Relaxed structures from a DFT study of these cases:
- MoCl5 adsorbed on a full inhibitor layer of (dimethylamino)trimethylsilane (bound by SiMe3(NMe2) + H* → SiC3H9* + C2H7N; 2.8 per nm²) on hydroxylated wurtzite ZnO(0001), with 5.6 bridging OH per nm²
- the reaction MoCl5 → MoCl4* + Cl* at a full inhibitor layer of (dimethylamino)trimethylsilane (bound by SiMe3(NMe2) + H* → SiC3H9* + C2H7N; 2.8 per nm²) on hydroxylated wurtzite ZnO(0001), with 5.6 bridging OH per nm²
- the reaction O-[C3H9Si]* + MoCl5 → O-MoCl4* + [C3H9Si]Cl at a full inhibitor layer of (dimethylamino)trimethylsilane (bound by SiMe3(NMe2) + H* → SiC3H9* + C2H7N; 2.8 per nm²) on hydroxylated wurtzite ZnO(0001), with 5.6 bridging OH per nm²
- MoCl5 adsorbed on a full inhibitor layer of (dimethylamino)trimethylsilane (bound by SiMe3(NMe2) + H* → SiC3H9* + C2H7N; 2.8 per nm²), less one molecule per cell, on hydroxylated wurtzite ZnO(0001), with 5.6 bridging OH per nm²
- the reaction MoCl5 → MoCl4* + Cl* at a full inhibitor layer of (dimethylamino)trimethylsilane (bound by SiMe3(NMe2) + H* → SiC3H9* + C2H7N; 2.8 per nm²), less one molecule per cell, on hydroxylated wurtzite ZnO(0001), with 5.6 bridging OH per nm²
- the reaction O-[C3H9Si]* + MoCl5 → O-MoCl4* + [C3H9Si]Cl at a full inhibitor layer of (dimethylamino)trimethylsilane (bound by SiMe3(NMe2) + H* → SiC3H9* + C2H7N; 2.8 per nm²), less one molecule per cell, on hydroxylated wurtzite ZnO(0001), with 5.6 bridging OH per nm²

They can include metastable forms and reference structures, such as a clean host or a free molecule. Learned potentials proposed many of the starting structures, and made any amorphous part.

A slab (C12Cl5H48MoO72Si4Zn64, net moment 1 μB), relaxed in r2SCAN+rVV10 with the first 72 atoms held:
206
Lattice="12.9027 0 0 -6.4513 11.174 0 0 0 32.5" pbc="T T F"
H -0.041 1.796 6
H 6.411 1.796 6
H -1.653 4.59 6
H 4.798 4.59 6
H -3.266 7.383 6
H 3.185 7.383 6
H -4.879 10.177 6
H 1.572 10.177 6
O -0.044 1.796 6.964
O 3.194 1.811 6.997
O 6.407 1.796 6.964
O 9.645 1.811 6.997
O -1.657 4.589 6.964
O 1.581 4.605 6.997
O 4.794 4.589 6.964
O 8.033 4.605 6.997
O -3.27 7.383 6.964
O -0.032 7.398 6.997
O 3.182 7.383 6.964
O 6.42 7.398 6.997
O -4.883 10.176 6.964
O -1.644 10.192 6.997
O 1.569 10.176 6.964
O 4.807 10.192 6.997
Zn 4.696 0.817 7.592
Zn 11.148 0.817 7.592
Zn 1.662 0.919 7.625
Zn 8.113 0.919 7.625
Zn 3.084 3.61 7.592
Zn 9.535 3.61 7.592
Zn 0.049 3.712 7.625
Zn 6.5 3.712 7.625
Zn 1.471 6.404 7.592
Zn 7.922 6.404 7.592
Zn -1.564 6.506 7.625
Zn 4.887 6.506 7.625
Zn -0.142 9.197 7.592
Zn 6.309 9.197 7.592
Zn -3.177 9.299 7.625
Zn 3.275 9.299 7.625
O 1.54 0.836 9.559
O 7.991 0.836 9.559
O 4.808 0.884 9.586
O 11.26 0.884 9.586
O -0.073 3.629 9.559
O 6.379 3.629 9.559
O 3.196 3.677 9.586
O 9.647 3.677 9.586
O -1.686 6.423 9.559
O 4.766 6.423 9.559
O 1.583 6.471 9.586
O 8.034 6.471 9.586
O -3.298 9.216 9.559
O 3.153 9.216 9.559
O -0.03 9.264 9.586
O 6.421 9.264 9.586
Zn 3.163 1.796 10.166
Zn 9.615 1.796 10.166
Zn 1.551 4.59 10.166
Zn 8.002 4.59 10.166
Zn -0.062 7.383 10.166
Zn 6.389 7.383 10.166
Zn -1.675 10.177 10.166
Zn 4.776 10.177 10.166
Zn -0.034 1.787 10.272
Zn 6.417 1.787 10.272
Zn -1.647 4.58 10.272
Zn 4.804 4.58 10.272
Zn -3.26 7.374 10.272
Zn 3.191 7.374 10.272
Zn -4.873 10.168 10.272
Zn 1.578 10.168 10.272
O 3.12 1.762 12.123
O 9.574 1.761 12.122
O 1.5 4.551 12.13
O 7.951 4.55 12.13
O 6.348 7.35 12.122
O -0.102 7.351 12.122
O -1.726 10.14 12.13
O 4.726 10.136 12.128
O -0.022 1.812 12.229
O 6.429 1.811 12.231
O -1.63 4.601 12.228
O 4.822 4.599 12.229
O -3.249 7.4 12.229
O 3.204 7.398 12.23
O -4.856 10.19 12.229
O 1.597 10.186 12.228
Zn 11.222 0.848 12.676
Zn 4.768 0.852 12.681
Zn 3.157 3.646 12.675
Zn 9.608 3.646 12.673
Zn 1.544 6.437 12.678
Zn 7.995 6.437 12.677
Zn -0.069 9.236 12.675
Zn 6.383 9.234 12.675
Zn 1.559 0.86 12.961
Zn 8.012 0.858 12.955
Zn -0.059 3.649 12.975
Zn 6.393 3.649 12.977
Zn -1.665 6.448 12.951
Zn 4.788 6.446 12.955
Zn -3.285 9.239 12.975
Zn 3.169 9.236 12.976
O 4.752 0.836 14.605
O 11.209 0.823 14.597
O 3.145 3.634 14.596
O 9.597 3.629 14.594
O 1.529 6.42 14.602
O 7.98 6.418 14.6
O -0.082 9.226 14.595
O 6.371 9.221 14.596
O 8.034 0.876 14.944
O -1.641 6.472 14.937
O 4.811 6.465 14.943
O 1.579 0.882 14.95
O -0.051 3.661 14.996
O 6.404 3.656 15
O -3.274 9.248 14.996
O 3.178 9.242 14.997
Zn 3.238 1.83 15.309
Zn 9.696 1.821 15.294
Zn 1.627 4.613 15.308
Zn 8.081 4.612 15.308
Zn 0.017 7.42 15.298
Zn 6.469 7.416 15.303
Zn -1.599 10.203 15.313
Zn 4.854 10.196 15.315
Zn -0.21 1.698 15.581
Zn 6.251 1.698 15.57
Zn -1.817 4.506 15.576
Zn 4.632 4.501 15.589
Zn -3.426 7.289 15.563
Zn 3.027 7.286 15.565
Zn -5.046 10.089 15.593
Zn 1.407 10.087 15.59
O 9.479 5.412 16.645
O 3.021 5.412 16.656
O -0.21 11 16.661
O 6.246 10.989 16.666
O 10.984 2.536 16.759
O 4.513 2.572 16.777
O 1.294 8.162 16.768
O 7.75 8.161 16.766
H 2.938 5.281 17.604
H 9.39 5.278 17.592
H -0.295 10.872 17.61
H 6.166 10.86 17.615
H 0.593 5.302 17.745
H 8.771 0.54 17.811
H 7.025 5.307 17.816
H -0.928 6.201 17.825
H 5.53 6.252 17.837
H 3.857 10.839 17.844
H -2.654 10.904 17.832
H 2.289 0.653 17.88
C 9.737 0.463 18.327
Si 10.618 2.13 18.308
Si 4.213 2.16 18.337
C 0.056 6.079 18.297
C 6.5 6.116 18.334
Si 0.979 7.721 18.317
Si 7.467 7.733 18.326
C 3.268 0.53 18.361
H 8.53 3.477 18.406
H -1.069 9.11 18.626
H 2.172 3.561 18.675
H 5.435 9.134 18.735
H -3.075 6.99 18.786
H 3.334 7.011 18.83
H 6.558 1.413 18.856
H 0.011 1.404 19.014
C 9.397 3.333 19.059
C 3.117 3.41 19.205
C -0.144 8.943 19.188
C 6.4 8.984 19.227
C 5.806 2.062 19.312
H 9.849 4.307 19.274
H 3.619 4.376 19.321
H -0.121 5.703 19.309
C -3.833 7.605 19.278
C 2.562 7.617 19.31
H 6.906 9.95 19.324
H 9.526 0.146 19.354
H 3.084 0.183 19.382
C -0.745 2.112 19.365
H -0.287 3.106 19.357
H 6.25 3.059 19.387
H 6.296 5.775 19.353
H -3.403 8.604 19.403
H 2.978 8.62 19.442
H 0.351 9.906 19.351
H 9.021 2.944 20.009
H 2.865 3.062 20.21
H -0.437 8.562 20.171
H 6.191 8.634 20.243
H 5.636 1.708 20.333
H -3.996 7.204 20.281
H 2.385 7.205 20.307
H -0.979 1.872 20.405
Cl -1.565 5.302 21.767
Cl 7.523 4.784 21.94
Cl 9.801 2.652 22.727
Mo 9.495 4.945 23.011
Cl -3.71 7.245 23.151
Cl 9.613 4.752 25.223

A slab (C12Cl5H48MoO72Si4Zn64, net moment 1 μB), relaxed in r2SCAN+rVV10 with the first 72 atoms held:
206
Lattice="12.9027 0 0 -6.4513 11.174 0 0 0 32.5" pbc="T T F"
H -0.041 1.796 6
H 6.411 1.796 6
H -1.653 4.59 6
H 4.798 4.59 6
H -3.266 7.383 6
H 3.185 7.383 6
H -4.879 10.177 6
H 1.572 10.177 6
O -0.044 1.796 6.964
O 3.194 1.811 6.997
O 6.407 1.796 6.964
O 9.645 1.811 6.997
O -1.657 4.589 6.964
O 1.581 4.605 6.997
O 4.794 4.589 6.964
O 8.033 4.605 6.997
O -3.27 7.383 6.964
O -0.032 7.398 6.997
O 3.182 7.383 6.964
O 6.42 7.398 6.997
O -4.883 10.176 6.964
O -1.644 10.192 6.997
O 1.569 10.176 6.964
O 4.807 10.192 6.997
Zn 4.696 0.817 7.592
Zn 11.148 0.817 7.592
Zn 1.662 0.919 7.625
Zn 8.113 0.919 7.625
Zn 3.084 3.61 7.592
Zn 9.535 3.61 7.592
Zn 0.049 3.712 7.625
Zn 6.5 3.712 7.625
Zn 1.471 6.404 7.592
Zn 7.922 6.404 7.592
Zn -1.564 6.506 7.625
Zn 4.887 6.506 7.625
Zn -0.142 9.197 7.592
Zn 6.309 9.197 7.592
Zn -3.177 9.299 7.625
Zn 3.275 9.299 7.625
O 1.54 0.836 9.559
O 7.991 0.836 9.559
O 4.808 0.884 9.586
O 11.26 0.884 9.586
O -0.073 3.629 9.559
O 6.379 3.629 9.559
O 3.196 3.677 9.586
O 9.647 3.677 9.586
O -1.686 6.423 9.559
O 4.766 6.423 9.559
O 1.583 6.471 9.586
O 8.034 6.471 9.586
O -3.298 9.216 9.559
O 3.153 9.216 9.559
O -0.03 9.264 9.586
O 6.421 9.264 9.586
Zn 3.163 1.796 10.166
Zn 9.615 1.796 10.166
Zn 1.551 4.59 10.166
Zn 8.002 4.59 10.166
Zn -0.062 7.383 10.166
Zn 6.389 7.383 10.166
Zn -1.675 10.177 10.166
Zn 4.776 10.177 10.166
Zn -0.034 1.787 10.272
Zn 6.417 1.787 10.272
Zn -1.647 4.58 10.272
Zn 4.804 4.58 10.272
Zn -3.26 7.374 10.272
Zn 3.191 7.374 10.272
Zn -4.873 10.168 10.272
Zn 1.578 10.168 10.272
O 3.12 1.765 12.123
O 9.574 1.761 12.122
O 7.952 4.548 12.129
O 1.499 4.553 12.13
O 6.349 7.348 12.122
O -0.105 7.352 12.122
O -1.727 10.141 12.129
O 4.725 10.136 12.129
O -0.023 1.813 12.23
O 6.43 1.809 12.23
O -1.63 4.602 12.229
O 4.823 4.596 12.228
O -3.249 7.4 12.229
O 3.204 7.397 12.23
O -4.856 10.189 12.228
O 1.597 10.185 12.229
Zn 11.221 0.848 12.679
Zn 4.768 0.852 12.679
Zn 3.155 3.649 12.677
Zn 9.609 3.645 12.675
Zn 1.542 6.439 12.679
Zn 7.996 6.435 12.677
Zn -0.07 9.237 12.676
Zn 6.382 9.233 12.673
Zn 1.559 0.861 12.956
Zn 8.014 0.856 12.955
Zn 6.394 3.647 12.976
Zn -0.059 3.651 12.976
Zn -1.666 6.449 12.954
Zn 4.788 6.443 12.952
Zn -3.284 9.238 12.975
Zn 3.168 9.235 12.977
O 4.75 0.84 14.603
O 11.208 0.825 14.602
O 3.139 3.642 14.598
O 9.6 3.628 14.595
O 1.522 6.428 14.603
O 7.983 6.41 14.6
O -0.087 9.231 14.596
O 6.369 9.217 14.593
O 1.579 0.882 14.945
O 8.038 0.873 14.944
O -1.646 6.472 14.941
O 4.812 6.459 14.939
O -0.051 3.661 14.998
O 6.406 3.652 14.997
O -3.276 9.249 14.995
O 3.178 9.238 15.001
Zn 3.236 1.836 15.302
Zn 9.695 1.824 15.302
Zn 1.623 4.622 15.312
Zn 8.084 4.607 15.312
Zn 0.009 7.426 15.304
Zn 6.468 7.41 15.295
Zn -1.603 10.208 15.313
Zn 4.854 10.195 15.314
Zn -0.204 1.699 15.571
Zn 6.253 1.698 15.565
Zn -1.818 4.505 15.584
Zn 4.633 4.499 15.592
Zn -3.43 7.287 15.567
Zn 3.029 7.284 15.562
Zn -5.047 10.087 15.585
Zn 1.404 10.087 15.593
O 3.011 5.429 16.656
O 9.482 5.402 16.656
O -0.213 11.013 16.659
O 6.247 10.988 16.66
O 4.509 2.582 16.771
O 10.979 2.554 16.771
O 7.75 8.146 16.758
O 1.271 8.175 16.776
H 2.919 5.314 17.605
H 9.398 5.267 17.605
H 6.166 10.85 17.608
H -0.3 10.896 17.609
H 7.049 5.272 17.681
H 2.306 0.622 17.806
H 8.755 0.618 17.816
H 0.586 5.315 17.84
H -0.932 6.221 17.823
H 5.523 6.158 17.834
H -2.629 10.887 17.837
H 3.812 10.868 17.831
C 3.266 0.517 18.329
C 9.718 0.501 18.331
Si 10.661 2.133 18.325
Si 4.191 2.159 18.325
C 6.524 6.033 18.269
C 0.031 6.115 18.34
Si 7.431 7.684 18.302
Si 0.96 7.756 18.331
H 5.369 9.053 18.529
H 2.117 3.517 18.605
H -1.094 9.144 18.649
H 8.612 3.529 18.656
H -3.082 7.104 18.738
H 0.112 1.411 18.833
H 6.556 1.5 18.84
H 3.303 7.02 18.879
C 6.259 8.884 19.143
C 3.051 3.392 19.16
C 9.554 3.371 19.19
C -0.157 8.992 19.193
H 3.04 0.185 19.347
H 9.497 0.168 19.35
C -0.657 2.02 19.315
C 5.766 2.075 19.33
H 10.047 4.339 19.331
H 3.535 4.367 19.272
H 6.393 5.631 19.278
C -3.886 7.6 19.288
C 2.539 7.662 19.327
H 0.337 9.96 19.329
H -0.237 3.022 19.447
H -0.187 5.78 19.358
H 2.977 8.66 19.42
H 6.734 9.848 19.354
H 6.157 3.083 19.499
H -3.539 8.61 19.523
H 5.91 8.484 20.099
H 9.288 3.011 20.188
H 2.786 3.054 20.166
H -4.021 7.069 20.234
H -0.425 8.63 20.19
H -0.834 1.609 20.313
H 5.593 1.631 20.315
H 2.353 7.296 20.341
Cl 4.601 5.647 21.6
Cl 7.7 4.997 21.926
Cl 7.433 8.1 22.675
Mo 6.153 6.3 23.096
Cl 4.566 7.695 24.041
Cl 6.439 5.139 24.967

A slab (C12Cl5H48MoO72Si4Zn64, net moment 1 μB), relaxed in r2SCAN+rVV10 with the first 72 atoms held:
206
Lattice="12.9027 0 0 -6.4513 11.174 0 0 0 32.5" pbc="T T F"
H -0.041 1.796 6
H 6.411 1.796 6
H -1.653 4.59 6
H 4.798 4.59 6
H -3.266 7.383 6
H 3.185 7.383 6
H -4.879 10.177 6
H 1.572 10.177 6
O -0.044 1.796 6.964
O 3.194 1.811 6.997
O 6.407 1.796 6.964
O 9.645 1.811 6.997
O -1.657 4.589 6.964
O 1.581 4.605 6.997
O 4.794 4.589 6.964
O 8.033 4.605 6.997
O -3.27 7.383 6.964
O -0.032 7.398 6.997
O 3.182 7.383 6.964
O 6.42 7.398 6.997
O -4.883 10.176 6.964
O -1.644 10.192 6.997
O 1.569 10.176 6.964
O 4.807 10.192 6.997
Zn 4.696 0.817 7.592
Zn 11.148 0.817 7.592
Zn 1.662 0.919 7.625
Zn 8.113 0.919 7.625
Zn 3.084 3.61 7.592
Zn 9.535 3.61 7.592
Zn 0.049 3.712 7.625
Zn 6.5 3.712 7.625
Zn 1.471 6.404 7.592
Zn 7.922 6.404 7.592
Zn -1.564 6.506 7.625
Zn 4.887 6.506 7.625
Zn -0.142 9.197 7.592
Zn 6.309 9.197 7.592
Zn -3.177 9.299 7.625
Zn 3.275 9.299 7.625
O 1.54 0.836 9.559
O 7.991 0.836 9.559
O 4.808 0.884 9.586
O 11.26 0.884 9.586
O -0.073 3.629 9.559
O 6.379 3.629 9.559
O 3.196 3.677 9.586
O 9.647 3.677 9.586
O -1.686 6.423 9.559
O 4.766 6.423 9.559
O 1.583 6.471 9.586
O 8.034 6.471 9.586
O -3.298 9.216 9.559
O 3.153 9.216 9.559
O -0.03 9.264 9.586
O 6.421 9.264 9.586
Zn 3.163 1.796 10.166
Zn 9.615 1.796 10.166
Zn 1.551 4.59 10.166
Zn 8.002 4.59 10.166
Zn -0.062 7.383 10.166
Zn 6.389 7.383 10.166
Zn -1.675 10.177 10.166
Zn 4.776 10.177 10.166
Zn -0.034 1.787 10.272
Zn 6.417 1.787 10.272
Zn -1.647 4.58 10.272
Zn 4.804 4.58 10.272
Zn -3.26 7.374 10.272
Zn 3.191 7.374 10.272
Zn -4.873 10.168 10.272
Zn 1.578 10.168 10.272
O 3.119 1.765 12.122
O 9.573 1.761 12.122
O 7.951 4.549 12.129
O 1.497 4.555 12.128
O 6.347 7.345 12.121
O -0.106 7.353 12.122
O -1.729 10.142 12.13
O 4.726 10.136 12.126
O -0.023 1.814 12.229
O 6.429 1.808 12.231
O -1.633 4.602 12.228
O 4.822 4.596 12.229
O -3.252 7.401 12.23
O 3.205 7.395 12.23
O -4.857 10.19 12.228
O 1.596 10.184 12.227
Zn 11.221 0.849 12.674
Zn 4.765 0.853 12.682
Zn 3.153 3.649 12.676
Zn 9.607 3.645 12.677
Zn 1.541 6.44 12.679
Zn 7.994 6.435 12.681
Zn -0.072 9.238 12.676
Zn 6.382 9.231 12.671
Zn 1.558 0.861 12.957
Zn 8.014 0.855 12.955
Zn 6.394 3.647 12.977
Zn -0.059 3.653 12.975
Zn -1.668 6.448 12.953
Zn 4.787 6.441 12.957
Zn -3.286 9.239 12.976
Zn 3.169 9.234 12.973
O 4.745 0.845 14.607
O 11.209 0.825 14.595
O 3.134 3.644 14.596
O 9.596 3.628 14.598
O 1.522 6.431 14.603
O 7.98 6.411 14.604
O -0.091 9.235 14.597
O 6.37 9.211 14.589
O 1.576 0.884 14.947
O 8.039 0.87 14.944
O -1.648 6.474 14.941
O 4.809 6.455 14.947
O -0.052 3.666 14.995
O 6.405 3.651 15
O -3.278 9.249 14.999
O 3.182 9.24 14.99
Zn 3.23 1.841 15.306
Zn 9.697 1.821 15.298
Zn 1.619 4.625 15.318
Zn 8.08 4.607 15.318
Zn 0.011 7.43 15.295
Zn 6.464 7.409 15.304
Zn -1.607 10.212 15.317
Zn 4.855 10.194 15.307
Zn -0.207 1.702 15.568
Zn 6.256 1.698 15.56
Zn -1.819 4.505 15.585
Zn 4.626 4.496 15.596
Zn -3.431 7.287 15.566
Zn 3.026 7.289 15.566
Zn -5.051 10.086 15.584
Zn 1.406 10.084 15.596
O 3 5.425 16.66
O 9.475 5.4 16.659
O -0.22 11.019 16.658
O 6.24 10.978 16.651
O 10.992 2.546 16.76
O 4.498 2.606 16.775
O 7.738 8.149 16.764
O 1.3 8.197 16.766
H 2.909 5.307 17.609
H 9.404 5.272 17.609
H 6.152 10.834 17.597
H -0.303 10.901 17.608
H -0.944 6.294 17.693
H 0.533 5.329 17.814
H -2.636 10.931 17.846
H 3.807 10.862 17.828
H 8.765 0.634 17.855
H 2.304 0.674 17.861
H 7.103 5.304 17.89
H 5.578 6.198 17.939
C 9.739 0.502 18.345
Si 10.707 2.118 18.32
Si 4.214 2.191 18.337
C -0.02 6.156 18.271
Si 0.964 7.761 18.314
Si 7.474 7.755 18.336
C 3.275 0.558 18.36
C 6.567 6.106 18.408
H 8.688 3.544 18.703
H 2.18 3.597 18.692
H 5.412 9.127 18.664
H -1.048 9.198 18.659
H 0.135 1.311 18.817
H 6.582 1.486 18.789
H -3.071 7.041 18.829
H 3.305 6.993 18.828
C 3.124 3.437 19.221
C 9.644 3.377 19.207
C -0.109 9.021 19.192
C 6.359 8.994 19.197
C -0.59 1.993 19.269
C 5.821 2.089 19.292
H -0.122 2.981 19.306
H 10.162 4.337 19.313
H 3.63 4.399 19.346
H -0.315 5.846 19.277
C 2.535 7.595 19.317
C -3.81 7.719 19.265
H -3.369 8.721 19.259
H 0.412 9.974 19.327
H 6.844 9.968 19.312
H 3.074 0.219 19.381
H 9.542 0.171 19.369
H 6.238 3.093 19.417
H 6.405 5.783 19.441
H 2.965 8.587 19.488
H 9.414 3.029 20.218
H 2.871 3.077 20.222
H 6.109 8.646 20.204
H -0.375 8.657 20.189
H -0.755 1.68 20.303
H 5.674 1.672 20.292
H 2.335 7.154 20.298
H -3.941 7.435 20.312
Cl -0.28 4.617 21.771
Cl 8.713 5.254 22.18
Cl -1.783 7.325 22.493
Mo -2.104 5.083 23.02
Cl 10.451 2.792 23.203
Cl -1.816 5.381 25.193

A slab (C12Cl5H48MoO72Si4Zn64, net moment 1 μB), relaxed in r2SCAN+rVV10 with the first 72 atoms held:
206
Lattice="12.9027 0 0 -6.4513 11.174 0 0 0 32.5" pbc="T T F"
H -0.041 1.796 6
H 6.411 1.796 6
H -1.653 4.59 6
H 4.798 4.59 6
H -3.266 7.383 6
H 3.185 7.383 6
H -4.879 10.177 6
H 1.572 10.177 6
O -0.044 1.796 6.964
O 3.194 1.811 6.997
O 6.407 1.796 6.964
O 9.645 1.811 6.997
O -1.657 4.589 6.964
O 1.581 4.605 6.997
O 4.794 4.589 6.964
O 8.033 4.605 6.997
O -3.27 7.383 6.964
O -0.032 7.398 6.997
O 3.182 7.383 6.964
O 6.42 7.398 6.997
O -4.883 10.176 6.964
O -1.644 10.192 6.997
O 1.569 10.176 6.964
O 4.807 10.192 6.997
Zn 4.696 0.817 7.592
Zn 11.148 0.817 7.592
Zn 1.662 0.919 7.625
Zn 8.113 0.919 7.625
Zn 3.084 3.61 7.592
Zn 9.535 3.61 7.592
Zn 0.049 3.712 7.625
Zn 6.5 3.712 7.625
Zn 1.471 6.404 7.592
Zn 7.922 6.404 7.592
Zn -1.564 6.506 7.625
Zn 4.887 6.506 7.625
Zn -0.142 9.197 7.592
Zn 6.309 9.197 7.592
Zn -3.177 9.299 7.625
Zn 3.275 9.299 7.625
O 1.54 0.836 9.559
O 7.991 0.836 9.559
O 4.808 0.884 9.586
O 11.26 0.884 9.586
O -0.073 3.629 9.559
O 6.379 3.629 9.559
O 3.196 3.677 9.586
O 9.647 3.677 9.586
O -1.686 6.423 9.559
O 4.766 6.423 9.559
O 1.583 6.471 9.586
O 8.034 6.471 9.586
O -3.298 9.216 9.559
O 3.153 9.216 9.559
O -0.03 9.264 9.586
O 6.421 9.264 9.586
Zn 3.163 1.796 10.166
Zn 9.615 1.796 10.166
Zn 1.551 4.59 10.166
Zn 8.002 4.59 10.166
Zn -0.062 7.383 10.166
Zn 6.389 7.383 10.166
Zn -1.675 10.177 10.166
Zn 4.776 10.177 10.166
Zn -0.034 1.787 10.272
Zn 6.417 1.787 10.272
Zn -1.647 4.58 10.272
Zn 4.804 4.58 10.272
Zn -3.26 7.374 10.272
Zn 3.191 7.374 10.272
Zn -4.873 10.168 10.272
Zn 1.578 10.168 10.272
O 3.133 1.793 12.122
O 9.615 1.774 12.111
O 7.961 4.58 12.128
O 6.358 7.364 12.123
O 4.764 10.142 12.131
O -1.75 10.174 12.133
O -0.026 1.809 12.184
O 6.433 1.785 12.223
O -1.654 4.625 12.196
O 1.547 4.554 12.165
O -3.243 7.39 12.229
O -0.048 7.367 12.159
O -4.864 10.177 12.211
O 1.563 10.16 12.216
O 4.806 4.579 12.294
O 3.182 7.386 12.284
Zn 11.254 0.854 12.711
Zn 9.614 3.655 12.673
Zn 7.997 6.462 12.72
Zn -0.123 9.262 12.739
Zn 4.745 0.865 12.755
Zn 3.139 3.6 12.825
Zn 1.531 6.401 12.799
Zn 6.408 9.236 12.755
Zn 8.055 0.847 12.864
Zn 1.558 0.866 12.895
Zn -0.084 3.641 12.875
Zn 6.447 3.618 12.895
Zn -1.639 6.458 12.917
Zn 4.822 6.47 12.896
Zn 3.181 9.295 12.903
Zn -3.294 9.24 12.974
O 11.268 0.84 14.623
O 9.556 3.645 14.588
O 7.925 6.448 14.648
O 4.748 1.018 14.669
O 6.415 9.183 14.676
O -0.249 9.319 14.658
O 8.149 0.845 14.816
O 1.507 0.905 14.809
O 3.184 3.596 14.83
O -0.185 3.662 14.804
O 1.575 6.321 14.821
O -1.579 6.452 14.895
O -3.365 9.161 14.95
O 3.195 9.323 14.921
O 6.473 3.607 14.966
O 4.8 6.456 14.977
Zn 4.796 4.526 15.174
Zn 3.091 7.432 15.217
Zn 9.751 1.834 15.279
Zn 8.098 4.65 15.341
Zn 4.92 10.226 15.342
Zn 6.437 1.647 15.42
Zn 1.492 4.425 15.378
Zn -3.339 7.252 15.442
Zn -0.012 7.487 15.352
Zn -1.82 4.497 15.53
Zn 6.496 7.452 15.528
Zn -1.756 10.353 15.474
Zn 3.115 1.681 15.609
Zn 1.356 10.137 15.557
Zn -4.97 10.231 15.585
Zn -0.161 1.752 15.677
O 9.498 5.476 16.624
O 6.447 0.058 16.668
O 10.955 2.584 16.746
O 1.123 8.404 16.721
O 6.286 10.971 16.674
O 3.408 0.031 16.854
O 7.37 7.907 17.217
Cl 1.34 2.979 17.298
H 3.884 7.198 17.304
H -1.311 8.818 17.495
H 6.35 0.115 17.622
H 9.395 5.524 17.579
H -2.986 8.2 17.627
H 6.255 10.897 17.632
H 5.498 5.752 17.71
H 3.966 8.912 17.741
H 8.217 1.625 17.816
Cl 4.862 2.803 17.801
H 8.205 3.385 17.755
C 3.552 7.942 18.038
C -2.223 8.82 18.107
H 0.747 5.76 18.226
Si 1.694 8.127 18.215
C 8.598 2.528 18.311
Si 10.478 2.517 18.315
O 3.266 5.066 18.38
Si -2.841 10.583 18.356
H 6.838 4.864 18.5
H 10.672 0.05 18.598
C 6.176 5.724 18.56
H -1.763 4.887 18.749
H 2.634 5.744 18.678
Si 7.129 7.364 18.72
H -5.207 10.031 18.745
C 0.795 6.622 18.9
H -0.24 6.952 19.03
H 4.028 7.665 18.977
H 1.805 10.479 19.019
H 1.617 0.545 19.11
H -1.965 8.344 19.055
C 11.003 0.93 19.157
C -4.482 10.689 19.219
H 5.813 0.454 19.3
H 12.089 0.881 19.275
H 8.16 2.554 19.313
C -1.711 3.941 19.293
H -3.504 6.292 19.3
H 5.593 9.266 19.448
C 1.451 9.524 19.42
H -0.652 3.752 19.492
H 5.625 5.735 19.518
C 4.81 0.152 19.602
Mo 4.199 4.117 19.667
H 0.405 9.64 19.701
C 8.624 6.904 19.762
H 1.124 6.276 19.885
C 6.163 8.463 19.915
H 4.362 1.013 20.09
H 10.565 0.863 20.158
H -3.794 7.793 20.166
H -2.216 4.074 20.253
H 2.021 9.325 20.333
H -4.438 10.458 20.285
H -1.523 10.561 20.379
Cl 2.608 2.78 20.515
H 5.465 7.861 20.504
H 8.234 6.336 20.615
H 6.85 8.925 20.623
Cl 5.987 3.43 20.927
Cl 3.632 5.79 21.202
